{"compound": "K5Pd7Sc5Te19", "space_group": "Pm", "system": "(001) surface", "method": "r²SCAN+rVV10", "surface energy [J/m²]": 0.31}
{"compound": "LaAgSe", "space_group": "P63/mmc", "method": "DFT (r2SCAN)", "density [g/cm³]": 7.18, "energy above competing phases [meV/atom]": 264, "cohesive energy [eV/atom]": 4.35, "states at Fermi level [per eV per atom]": 0.20}
{"compound": "RbCa2Cl5", "space_group": "C2/m", "method": "hybrid DFT (HSE06)", "calculated band gap [eV]": 6.90}
{"compound": "TaCsN₂", "space_group": "I4̄2d", "method": "hybrid DFT (HSE06)", "net magnetic moment [μB per atom]": 0.00}